Calculated properties

According to r²SCAN, the (1 1 0) facet of Y2RuNi (Fm-3m) (4.7 Å slab) has a density of states within about 0.2 eV of the Fermi energy of 0.762 states/eV per atom.